According to DFT (r2SCAN), Ta2Zn2O7 (P-1) has a formation energy of -2.59 eV/atom.
According to r2SCAN+U+rVV10, hexagonal SrNiO3 (P63/mmc) has a formation energy of -1.86 eV/atom.
According to DFT (r2SCAN), Ga9Rh3Ca2 (C2/c) has a formation energy of -0.65 eV/atom.
According to r2SCAN+rVV10, NiBi8Ge7Se20 (P3m1) has a formation energy of -0.31 eV/atom.
According to DFT (r2SCAN), Zr10In3Sb3 (P-62m) has a formation energy of -0.61 eV/atom.
At the r2SCAN+rVV10 level, BaCuAs2 (Cmcm) shows a formation energy of -0.77 eV/atom.
According to DFT (r2SCAN), Ag24OS7F8 (R3) has a formation energy of -0.54 eV/atom.
At the DFT-PBEsol level, Ho3GeSi4 (P-62c) shows a formation energy of -0.75 eV/atom.
At the DFT (r2SCAN) level, GaFe2O6 (P321) shows a formation energy of -1.38 eV/atom.
According to DFT (r2SCAN), SmMnSi2 (Cmcm) has a formation energy of -0.66 eV/atom.
At the DFT (r2SCAN) level, TbNi2In (Pmma) shows a formation energy of -0.49 eV/atom.
According to DFT (r2SCAN), Ta3Nb13 (Amm2) has a formation energy of 0.00 eV/atom.
According to DFT (r2SCAN), SnNi2 (P63/mmc) has a formation energy of -0.09 eV/atom.
According to r2SCANh, Zn8SbO5(BO3)2(OH)3 (C2) has a formation energy of -1.60 eV/atom.
At the r2SCAN+U level, MgCoAs2O7 (P1) shows a formation energy of -1.78 eV/atom.
At the DFT (r2SCAN) level, Ag23KS8F8 (P1) shows a formation energy of -0.64 eV/atom.
According to DFT (r2SCAN), Zn15Au2Nd2 (R-3m) has a formation energy of -0.34 eV/atom.
At the r2SCANh level, Zn8Ga16Ge7N32Te (I-42m) (no spin) shows a formation energy of -0.41 eV/atom.
At the DFT (r2SCAN) level, Cr3AlMn2S8 (R-3m) shows a formation energy of -1.14 eV/atom.
At the r2SCAN+rVV10 level, CsMnS3C3N3 (P21/c) shows a formation energy of -0.28 eV/atom.
According to r2SCAN+rVV10, selenium oxydifluoride (P21) has a formation energy of -1.39 eV/atom.
According to r2SCANh, K2CdO2 (Pbcn) has a formation energy of -1.28 eV/atom.
At the r2SCAN+rVV10 level, PbTl2Sb (Pbcm) shows a formation energy of 0.01 eV/atom.
According to hybrid DFT (HSE06), Nb8Ta3SbO28F4 (Cmmm) has a formation energy of -2.75 eV/atom.